First-principles data

| compound | space group | method | electronic DOS at the Fermi energy [per eV per atom] |
|---|---|---|---|
| ScNbB4 | Immm | DFT-r2SCAN | 0.13 |
| Sc2InSi | Amm2, orthorhombic | DFT-r2SCAN | 0.66 |
| Ca3Rh2As2 | Pbcm, orthorhombic | DFT-r2SCAN | 0.25 |
| Ca3Pt5Al6 | Pmmn, orthorhombic | DFT-r2SCAN | 0.43 |
| Ta4NbMo | C2/m, monoclinic | DFT-r2SCAN | 1.08 |
| CoNbTe5 | Cmcm, orthorhombic | r²SCAN+rVV10 | 0.41 |
| Ce5Zr2O12 | C2/m, monoclinic | r²SCAN+U | 0.84 |
| Ca2MgPd3Sb4 | P-4m2 | DFT-r2SCAN | 0.39 |
| Sr2Zn3InGa4 | P-4m2 | DFT-r2SCAN | 0.29 |
| TmCuGe | P6_3/mmc, hexagonal | DFT-r2SCAN | 0.26 |
| Rh2IrGa4 | Cmmm, orthorhombic | DFT-r2SCAN | 0.38 |
| SrLaAgIn | F-43m | DFT-r2SCAN | 0.82 |